At the ωB97M-V/C-PCM//B3LYP-D4 level, the attack of OH⁻ in water that breaks the Si-Si bond (SiH<sub>2</sub>-SiH<sub>2</sub>) of cyclic SiH<sub>2</sub>(SiH<sub>2</sub>)<sub>3</sub> (an a-Si cluster model) (reactants plus 3 explicit H2O, etchant conc. 1 M, direct non-adduct route) (remark: this method missed its lab check; the change with temperature is unreliable) shows a log₁₀(k<sub>TST</sub>/s⁻¹) per bond (80 °C, [etchant] = 1 M) of 4.0. According to PBE0-D3(BJ)/SMD//B3LYP-D4, Si–N bond cleavage by HF together with H<sub>3</sub>O⁺ in the silicon nitride cluster model Si(NHSiH<sub>3</sub>)<sub>2</sub>(OH)-NHSiH<sub>3</sub> in aqueous solution (3 extra explicit H2O, [preassociated etchant] = 1 M, associative mechanism) (remark: this method missed its lab check; the change with temperature is unreliable; ωB97M-V's Si-N barriers are far below those from measured etch rates) has a log10 of the reaction rate per bond in 1/s from the Eyring equation at 80 °C with the preassociated etchant complex at 1 M of 5.9. According to PBE0-D3(BJ)/SMD//B3LYP-D4, H<sub>3</sub>PO<sub>4</sub>-induced Si–O bond scission in Si(CH<sub>3</sub>)<sub>2</sub>(OH)–OSi(OH)<sub>3</sub> (low-k OSG cluster model) in water (reactants plus 3 explicit H2O, etchant conc. 1 M, direct non-adduct route) (remark: this method missed its lab check; the change with temperature is unreliable) has a log₁₀(k<sub>TST</sub>/s⁻¹) per bond (80 °C, [etchant] = 1 M) of -2.7 and a log₁₀(k<sub>TST</sub>/s⁻¹) per bond (160 °C, [etchant] = 1 M) of -1.8. According to ωB97M-V/C-PCM//B3LYP-D4, water-induced Si–Si bond scission in the SiH<sub>2</sub>(OH)-Si(SiH<sub>3</sub>)<sub>3</sub> cluster model of silicon in aqueous solution (direct reaction in pure water with 3 more waters included explicitly, no intermediate adduct) (remark: this method missed its lab check; the change with temperature is unreliable) has a log10 of the Eyring rate constant per bond (s⁻¹) in pure water at 80 °C of -0.8 and a log10 of the Eyring rate constant per bond (s⁻¹) in pure water at 160 °C of 0.5. According to DLPNO-CCSD(T)/CBS//B3LYP-D4 plus ωB97M-V/SMD solvation, the aqueous cleavage of the Si-N bond of SiCl(OH)2-NHSiH3 (a cluster model of nitride with leftover Cl) by F⁻ (with 3 extra explicit water molecules and 1 M etchant, via an associative route) (remark: this method missed its lab check; the change with temperature is unreliable; a lower path may exist; ωB97M-V's Si-N barriers are far below those from measured etch rates) has a log₁₀(k<sub>TST</sub>/s⁻¹) per bond (80 °C, [etchant] = 1 M) of -0.2. According to PBE0-D3(BJ)/SMD//B3LYP-D4, the reaction of water with Ge(OH)<sub>2</sub>F-OSiH<sub>3</sub> (SiGe oxide cluster model) that breaks the Ge–O bond in aqueous solution (model with 3 extra explicit waters, reacting associatively in pure water) (remark: this method missed its lab check; the change with temperature is unreliable) has a log10 of the Eyring rate constant per bond (s⁻¹) in pure water at 80 °C of 7.7 and a log10 of the Eyring rate constant per bond (s⁻¹) in pure water at 160 °C of 7.1. According to LC-ωPBE-D3(BJ)/SMD//B3LYP-D4, the oxidation of the Ge–Si linkage in the SiGe model compound Ge(GeH<sub>3</sub>)<sub>2</sub>(OH)–SiH<sub>3</sub> with AcOOH in H2O (with 3 extra water molecules treated explicitly, 1 mol L⁻¹ etchant, oxidation via a multistep mechanism) (remark: this method missed its lab check; the change with temperature is unreliable; the vibrations don't confirm a saddle; ωB97M-V's barriers for Ge and SiGe are far above those from measured etch rates) has a log₁₀(k<sub>TST</sub>/s⁻¹) per bond (80 °C, [etchant] = 1 M) of -1.7. According to ωB97M-V/C-PCM//B3LYP-D4, the aqueous oxidation of the Si-Ge bond of Si(SiH3)2(OH)-GeH3 (a cluster model of SiGe) by H2O2 (3 further explicit waters, etchant at 1 mol/L, multistep oxidation) (remark: this method missed its lab check; the change with temperature is unreliable; ωB97M-V's barriers for Ge and SiGe are far above those from measured etch rates) has a log₁₀(k<sub>TST</sub>/s⁻¹) per bond (80 °C, [etchant] = 1 M) of -1.9. At the r2SCAN-D4/SMD//B3LYP-D4 level, the aqueous-phase Ge–Ge cleavage reaction of GeHF<sub>2</sub>-GeH<sub>3</sub> (a cluster model for Ge) with HF (with 3 extra explicit water molecules and 1 M etchant, via an associative route) (remark: this method missed its lab check; the change with temperature is unreliable; the vibrations don't confirm a saddle; ωB97M-V's barriers for Ge and SiGe are far above those from measured etch rates) shows a log₁₀(k<sub>TST</sub>/s⁻¹) per bond (80 °C, [etchant] = 1 M) of -10.8. According to ωB97M-V/C-PCM//B3LYP-D4, the aqueous cleavage of the P-O bond of [P(O)(OH)2-OP(O)2(OH)]⁻ by water (direct reaction in pure water with 3 more waters included explicitly, no intermediate adduct) (remark: this method missed its lab check; the change with temperature is unreliable) has a log10 of the Eyring rate constant per bond (s⁻¹) in pure water at 80 °C of -6.3 and a log10 of the Eyring rate constant per bond (s⁻¹) in pure water at 160 °C of -3.2. At the LC-ωPBE-D3(BJ)/SMD//B3LYP-D4 level, the aqueous cleavage of the Si-N bond of SiF3-NH2 (a cluster model of silicon nitride) by HF with H3O⁺ (3 further explicit waters, etchant at 1 mol/L, its parts already together, associative path) (remark: this method missed its lab check; the change with temperature is unreliable; ωB97M-V's Si-N barriers are far below those from measured etch rates) shows a log10 of the reaction rate per bond in 1/s from the Eyring equation at 80 °C with the preassociated etchant complex at 1 M of 0.9. According to PBE0-D3(BJ)/SMD//B3LYP-D4, the aqueous cleavage of the Si-O bond of Si(OSiH3)2(SiH3)-OSiH3 (a cluster model of silicon's native oxide) by HF with H3O⁺ (3 extra explicit H2O, [preassociated etchant] = 1 M, associative mechanism) (remark: this method missed its lab check; the change with temperature is unreliable) has a log10 of the reaction rate per bond in 1/s from the Eyring equation at 80 °C with the preassociated etchant complex at 1 M of 1.1. According to PBE0-D3(BJ)/SMD//B3LYP-D4, the aqueous oxidation of the Ge-Si bond of Ge(SiH3)2(OH)-SiH3 (a cluster model of SiGe) by peracetic acid (3 further explicit waters, etchant at 1 mol/L, multistep oxidation) (remark: this method missed its lab check; the change with temperature is unreliable; the vibrations don't confirm a saddle; ωB97M-V's barriers for Ge and SiGe are far above those from measured etch rates) has a log₁₀(k<sub>TST</sub>/s⁻¹) per bond (80 °C, [etchant] = 1 M) of 0.9. According to ωB97M-V/C-PCM//B3LYP-D4, the aqueous cleavage of the B-O bond of B(OH)2-OSi(OH)3 (a cluster model of borosilicate glass) by water (helped by F⁻) (with 3 extra explicit water molecules and 1 M etchant, via an associative route) (remark: this method missed its lab check; the change with temperature is unreliable) has a log₁₀(k<sub>TST</sub>/s⁻¹) per bond (80 °C, [etchant] = 1 M) of 5.2. According to ωB97M-V/C-PCM//B3LYP-D4, the cleavage of the Si-O bond in the hydrogen silsesquioxane model cluster SiH(OH)<sub>2</sub>-OSiH<sub>3</sub> by aqueous H<sub>3</sub>PO<sub>4</sub> (with 3 extra explicit water molecules and 1 M etchant, via an associative route) (remark: this method missed its lab check; the change with temperature is unreliable) has a log₁₀(k<sub>TST</sub>/s⁻¹) per bond (80 °C, [etchant] = 1 M) of 1.0 and a log₁₀(k<sub>TST</sub>/s⁻¹) per bond (160 °C, [etchant] = 1 M) of 1.2. According to r2SCAN-D4/SMD//B3LYP-D4, aqueous-phase Si-N cleavage by HF + HCl in Si(OH)<sub>3</sub>-NHSiH<sub>3</sub> (SiN cluster model) (3 extra explicit H2O, [preassociated etchant] = 1 M, associative mechanism) (remark: this method missed its lab check; the change with temperature is unreliable; ωB97M-V's Si-N barriers are far below those from measured etch rates) has a log10 of the reaction rate per bond in 1/s from the Eyring equation at 80 °C with the preassociated etchant complex at 1 M of 8.1. According to DLPNO-CCSD(T)/CBS//B3LYP-D4 plus ωB97M-V/SMD solvation, the Si–Si cleavage step in silicon wet etching by aqueous HO<sub>2</sub>⁻ (cluster model SiH(SiH<sub>3</sub>)<sub>2</sub>-SiH<sub>3</sub>, no O–O cleavage) (with 3 extra explicit water molecules and 1 M etchant, via an associative route) (remark: this method missed its lab check; the change with temperature is unreliable) has a log₁₀(k<sub>TST</sub>/s⁻¹) per bond (80 °C, [etchant] = 1 M) of -2.1. According to PBE0-D3(BJ)/SMD//B3LYP-D4, the aqueous cleavage of the Si-N bond of Si(CH3)(NH2)2-NHSiH3 (a cluster model of SiCN) by OH⁻ (3 further explicit waters, etchant at 1 mol/L, associative path) (remark: this method missed its lab check; the change with temperature is unreliable; ωB97M-V's Si-N barriers are far below those from measured etch rates) has a log₁₀(k<sub>TST</sub>/s⁻¹) per bond (80 °C, [etchant] = 1 M) of 0.6. According to r2SCAN-D4/SMD//B3LYP-D4, Ge-H bond cleavage in Ge(SiH<sub>3</sub>)<sub>2</sub>(OH)-H (SiGe cluster model) by aqueous OH⁻ (with 3 extra explicit water molecules and 1 M etchant, via an associative route) (remark: this method missed its lab check; the change with temperature is unreliable; rough, as its top isn't a saddle; ωB97M-V's barriers for Ge and SiGe are far above those from measured etch rates) has a log₁₀(k<sub>TST</sub>/s⁻¹) per bond (80 °C, [etchant] = 1 M) of -2.6. At the r2SCAN-D4/SMD//B3LYP-D4 level, the aqueous cleavage of the Sn-O bond of Sn(OH)3-OIn(OH)2(H2O) (a cluster model of an oxide of In, Ga, Zn or Sn, such as IGZO or ITO) by HF with H3O⁺ (3 more waters included explicitly, 1 mol dm⁻³ etchant with its components already associated, metal first takes up the new ligand) (remark: this method missed its lab check; the change with temperature is unreliable; the metal has fewer neighbors than in many solids, so may react far more easily than its film; the metal may hold too few waters; ωB97M-V's barriers on metals are below measured ones; forms with a further bridge, which can be much lower, were left out) shows a log10 of the reaction rate per bond in 1/s from the Eyring equation at 80 °C with the preassociated etchant complex at 1 M of 4.3. At the LC-ωPBE-D3(BJ)/SMD//B3LYP-D4 level, HF attack on a Si(OSiH<sub>3</sub>)(OH)<sub>2</sub>-OH cluster representing SiO<sub>2</sub> with Si–O bond rupture in aqueous medium (with 3 extra explicit water molecules and 1 M etchant, via an associative route) (remark: this method missed its lab check; the change with temperature is unreliable) shows a log₁₀(k<sub>TST</sub>/s⁻¹) per bond (80 °C, [etchant] = 1 M) of 2.8. At the PBE0-D3(BJ)/SMD//B3LYP-D4 level, the aqueous cleavage of the B-O bond of [B(OH)2F-OSiH3]⁻ (a cluster model of borosilicate glass) by water (helped by H3PO4) (reactants plus 3 explicit H2O, etchant conc. 1 M, dissociative mechanism) (remark: this method missed its lab check; the change with temperature is unreliable) shows a log₁₀(k<sub>TST</sub>/s⁻¹) per bond (80 °C, [etchant] = 1 M) of 7.8 and a log₁₀(k<sub>TST</sub>/s⁻¹) per bond (160 °C, [etchant] = 1 M) of 7.2. According to r2SCAN-D4/SMD//B3LYP-D4, the aqueous cleavage of the Si-N bond of Si(OH)3-N(SiH3)2 (a cluster model of silicon nitride) by NH2O⁻ (3 further explicit waters, etchant at 1 mol/L, associative path) (remark: this method missed its lab check; the change with temperature is unreliable; ωB97M-V's Si-N barriers are far below those from measured etch rates) has a log₁₀(k<sub>TST</sub>/s⁻¹) per bond (80 °C, [etchant] = 1 M) of 2.2. According to PBE0-D3(BJ)/SMD//B3LYP-D4, aqueous In-N scission with the HF/H<sub>3</sub>O⁺ pair as the etchant (In(OH)F(H<sub>2</sub>O)-NHIn(OH)<sub>2</sub>(H<sub>2</sub>O) cluster for InN) (3 more waters included explicitly, 1 mol dm⁻³ etchant with its components already associated, metal first takes up the new ligand) (remark: this method missed its lab check; the change with temperature is unreliable; the metal has fewer neighbors than in many solids, so may react far more easily than its film; the metal may hold too few waters; ωB97M-V's barriers on metals are below measured ones; forms with a further bridge, which can be much lower, were left out) has a log10 of the reaction rate per bond in 1/s from the Eyring equation at 80 °C with the preassociated etchant complex at 1 M of 1.4.